Computed values

We ran Boltzmann equation in the hybrid HSE06 on ZnCuAgSiTe4 (I-4, No. 82) (temperature: 300) and found that its mean lattice thermal conductivity at 300 K by the Boltzmann equation in HSE06 is 2.78 W/(m K), its lattice thermal conductivity in its worst direction at 300 K by the Boltzmann equation in HSE06 is 2.29 W/(m K), its ratio of the best direction's lattice thermal conductivity to the worst's at 300 K by the Boltzmann equation in HSE06 is 1.32 and its mean width of the phonons, as a share of their frequency, at 300 K by the Boltzmann equation in HSE06 is 1.86 %.

When Er2CuGa (P4/mmm) is calculated with r2SCAN with the coupling to phonons, the Sommerfeld coefficient γ in r2SCAN is 7.56 mJ/(mol K²).

When Sm2(CN2)3 (C2/m) is calculated with r2SCAN meta-GGA (remark: 4f moments left out), the magnetic moment is 0.00 μB per atom.

When Al3RhSc4 (Im-3m, No. 229) (spin-orbit: if heavy) is calculated with isotropic Eliashberg theory in r2SCAN, the superconducting temperature by isotropic Eliashberg theory is 0.0 K.